When a Te atom occupying a S lattice site (site 1 of 2) in Sc2S3 (Fddd) (on 1 of 24 sublattice sites) is calculated with hybrid DFT (HSE06) (remark: doubtful: it includes the strain energy of another functional's geometry), the substitution energy E_sub is 1.53 eV.
When a Si atom occupying a Ga lattice site in CrPt9Ga2 (P4/mmm) (on 1 of 8 sublattice sites) is calculated with r²SCAN+rVV10 (remark: doubtful: it includes the strain energy of another functional's geometry), the substitution energy E_sub is 0.27 eV.
When a Sb atom occupying a P lattice site in MgPt5P (P4/mmm) (on 1 of 4 sublattice sites) is calculated with DFT (LDA) (remark: doubtful: it includes the strain energy of another functional's geometry), the substitution energy E_sub is 2.31 eV.
When a Cd atom occupying a Bi lattice site in BiInS3 (Pnma) (on 1 of 8 sublattice sites) is calculated with optPBE-vdW (remark: doubtful: it includes the strain energy of another functional's geometry), the substitution energy E_sub is 1.16 eV.